DFT results

Task: estimate the HSE06 ΔSCF on r²SCAN geometries result for a Ga atom (with a share of the trapped electrons; neighbours O at 1.87, 1.89 and 1.89 Å; nearest metal Ga at 2.41 Å; 3.21 Å from the defect) at interstitial H (charge -1; as a hydroxyl; nearest metals Ga at 2.4 Å, Ga at 2.6 Å, Ga at 2.6 Å, Ga at 2.7 Å and Ga at 2.8 Å) in non-crystalline Ga₂O₃ (remark: not checked against measurements; a learned potential made the glass; metals trap two of the electrons; includes a lasting rearrangement of the glass; without the cell's charged background, about 0.2 eV higher per unit of positive charge).
Answer: Ga 2p core-level binding energy shift relative to the Ga average in the defect-free film -0.77 eV